DFT results

A surface Si atom (bonded to 4 Ni and Si, and to N of the adsorbate; 0.1 Å above the adsorbate-free surface's top heavy atom) beside intact adsorbed SiH(NMe2)3 on bare NiSi (010) substrate (Pnma axes, b < a, c) (areal coverage of 0.89 per square nanometer) was studied in r²SCAN on r²SCAN+rVV10 geometries (remark: the thin slab distorts; the surface is metastable, as it has a lower form; at best metastable, as a reacted form is lower), where its ground-state partial charge on Si from Bader analysis equals 0.80 e and its QTAIM charge of Si in the presence of the core hole, including the hole's charge equals 0.08 e.
Within r²SCAN on r²SCAN+rVV10 geometries, a surface Si atom (bonded to Cl and 3 Si, and to N of the adsorbate; 1.8 Å below the adsorbate-free surface's top heavy atom) beside intact adsorbed BuNH2 on Cl/Si(100)-(2×1) (1 ML, one Cl per dimer atom) (areal coverage of 0.85 per square nanometer) is found to have a ground-state partial charge on Si from Bader analysis of 0.99 e and a QTAIM charge of Si in the presence of the core hole, including the hole's charge of -0.17 e.
A complex of zirconium on the silicon site and carbon on the oxygen site (ZrSi–CO) in low quartz (SiO2) (q = +2) was studied in DFT (r2SCAN), where its net Bader charge of one silicon atom located 3.4 Å from the centre of the defect equals 3.22 e, its net Bader charge of one silicon atom located 3.5 Å from the centre of the defect equals 3.22 e, its net Bader charge of one oxygen atom located 3.8 Å from the centre of the defect equals -1.60 e, its net Bader charge of one oxygen atom located 3.9 Å from the centre of the defect equals -1.61 e, its net Bader charge of one silicon atom located 4.2 Å from the centre of the defect equals 3.21 e and its net Bader charge of one silicon atom located 4.3 Å from the centre of the defect equals 3.23 e.
A surface Si atom (bonded to 3 Co and 2 Si, and to N of the adsorbate; level with the adsorbate-free surface's top heavy atom; one of 2 alike) beside intact adsorbed SiH2(NMe2)2 on CoSi2(111) (bare, Si-Co-Si termination) (areal coverage of 0.91 per square nanometer) was studied in r²SCAN on r²SCAN+rVV10 geometries (remark: partly dissociated, with a bond stretched by over 18%), where its ground-state partial charge on Si from Bader analysis equals 1.07 e and its QTAIM charge of Si in the presence of the core hole, including the hole's charge equals 0.18 e.
Within r²SCAN on r²SCAN+rVV10 geometries, a surface Si atom (bonded to 4 N; 3.6 Å below the adsorbate-free surface's top heavy atom) beside intact adsorbed Ti(NMe2)4 on a-Si3N4 surface at coverages of 4.3 nm⁻² for NH2 and 4.3 nm⁻² for NH (areal coverage of 0.86 per square nanometer) (remark: one small patch, and a learned potential made the glass; the surface is metastable, as it has a lower form; partly dissociated, with a bond stretched by over 18%; a bond of the surface opens) is found to have a ground-state partial charge on Si from Bader analysis of 3.06 e and a QTAIM charge of Si in the presence of the core hole, including the hole's charge of 2.98 e.
Within DFT (r2SCAN), tantalum on the silicon site (TaSi) in 4H-SiC (No. 186) (4H polytype, charge +1, on the Si site with 4 C at 1.88 to 1.89 Å, atom: Si with 4 C at 1.88 to 1.90 Å, 3.2 Å from the defect) is found to have a ground-state q_Bader(Si) of 2.73 e and a defect-induced change in the Bader charge on silicon of 0.00 e.
Within r²SCAN on r²SCAN+rVV10 geometries, a surface Si atom (bonded to 4 Ti and 2 Si, and to Al of the adsorbate; 0.1 Å below the adsorbate-free surface's top heavy atom) beside intact adsorbed AlMe2Cl on clean C54-TiSi2(001) (areal coverage of 0.64 per square nanometer) (remark: the thin slab distorts; the surface is metastable, as it has a lower form; at best metastable, as a reacted form is lower) is found to have a ground-state partial charge on Si from Bader analysis of -1.04 e and a QTAIM charge of Si in the presence of the core hole, including the hole's charge of -1.42 e.
A complex of an interstitial hydrogen atom and a hafnium vacancy (H_i–V_Hf) in HfSiO4 (No. 141) (charge -3, atom: Si with 4 O at 1.58 to 1.66 Å, 2.8 Å from the defect) was studied in DFT (r2SCAN), where its ground-state q_Bader(Si) equals 3.19 e and its defect-induced change in the Bader charge on silicon equals 0.00 e.
A complex of an oxygen interstitial and silicon on the gallium site (O_i–Si_Ga) in ZnGaInO4 (No. 10) (Ga and Zn ordered in rows, charge +1, on the O site with 1 Ga at 1.94 Å and 3 In at 2.21 to 2.23 Å, atom: Si with 5 O at 1.70 to 1.81 Å, part of the defect) was studied in DFT (r2SCAN), where its ground-state q_Bader(Si) equals 3.21 e.
A Si atom (in F3Si; bonded to 3 F, and to O and F of the surface) of reacted SiF4 (split into F3Si (on Al, F and O) and F (on Al)) on amorphous Al2O3 with a surface fluorine density of 7.2 nm⁻² (areal coverage of 0.90 per square nanometer) was studied in r²SCAN on r²SCAN+rVV10 geometries (remark: one small patch, and a learned potential made the glass; the surface is metastable, as it has a lower form; other products may be lower), where its ground-state partial charge on Si from Bader analysis equals 3.26 e, its QTAIM charge of Si in the presence of the core hole, including the hole's charge equals 3.51 e and its adsorbate's uptake of Bader electrons in response to core ionisation (overstates the charge transfer) equals 0.37.